{"compound": "ceria (cerium(IV) oxide)", "space_group": "Fm3̄m", "system": "+1.5% [001] uniaxial strain", "method": "PET-OMat-S+D3(BJ) (machine-learned potential)", "E(ε) − E(0) [meV per atom]": 2.773, "uniaxial stress (+ tensile, − compressive) [GPa]": 4.441}
{"compound": "B₆Sb₅P", "space_group": "P31m", "method": "PET-OMat-S+D3(BJ) (machine-learned potential)", "enthalpy of formation [eV per atom]": 0.27}
{"compound": "Cd2Hg3Zn3S8", "space_group": "P3m1", "method": "r2SCAN+rVV10", "calculated bandgap [eV]": 0.66}
{"compound": "Mg₆S₅Se", "space_group": "C2/m", "method": "LAK", "remark": "doubtful", "electron effective mass m* [m_0]": 0.35}
{"compound": "Al2NP", "space_group": "Pmc21", "system": "at 8 GPa", "method": "r²SCAN", "lattice parameter a [Å]": 3.406, "lattice constant b [Å]": 5.932, "unit cell dimension c [Å]": 5.518, "ρ [g/cm^3]": 2.948, "avg. NN distance rNN [Å]": 1.991, "shortest Al–neighbor distance in the first coordination shell [Å]": 1.881}
{"compound": "hafnium orthosilicate", "space_group": "I4₁/amd", "method": "DFT-LDA", "remark": "doubtful: it includes the strain energy of another functional's geometry", "enthalpy of formation [eV per atom]": -3.63, "experiment": "formation enthalpy -2050.6 kJ/mol (hafnon (zircon structure), 298 K, drop solution calorimetry)"}
{"compound": "NbAuLi", "space_group": "Cmme", "system": "at p = 12 GPa", "method": "r²SCAN", "remark": "without LO-TO splitting", "highest phonon wavenumber at q = 0 (without LO–TO splitting) [cm⁻¹]": 499}
{"compound": "K₂TaNbO₆", "space_group": "Imm2", "system": "under biaxial strain of -2% in the (010) plane", "method": "MACE-MPA-0 (machine-learned potential)", "remark": "doubtful: the cell's symmetry or starting geometry may have kept it from a lower structure", "E(ε) − E(0) [meV per atom]": 7.330, "mean in-plane stress (negative in compression) [GPa]": -4.742}